{"formula": "PbGe3Se6", "sg": "Pm, no. 6", "case": "shear strain of +2.25% between the [100] and [010] directions", "xc": "rev-vdW-DF2", "remark": "doubtful: it relaxed to a cell whose proportions differ from the given one's by over 8%", "calculated band-gap energy [eV]": 0.00}
{"formula": "KScIn2Br6", "sg": "R3, no. 146", "case": "R3 atomic arrangement with 80% mixed pairs", "xc": "GGA-PBEsol", "remark": "doubtful: a label or description may not fit the structure that was computed", "E_rel (reference: R3 ordering, 100% unlike pairs) [meV atom⁻¹]": -0.810}